BN in F-43m, no. 216, hydrogen-vacancy pair (H_i–Vac_B), charge +1, spin 3/2, about C3v symmetry, nucleus: B with 4 N at 1.55 to 1.56 Å, 3.12 Å from the atom with the most spin, mean of 3 alike by HSE06 (remark: a state with opposed spins is lower; not HSE06's ground state) => ¹¹B quadrupolar coupling constant C_Q 0.27 MHz, asymmetry parameter η 0.36, ∫(ρ↑ − ρ↓) dV over the atom's Voronoi cell 0.000 electrons, local s-channel spin population (PAW-sphere projection) -0.001 electrons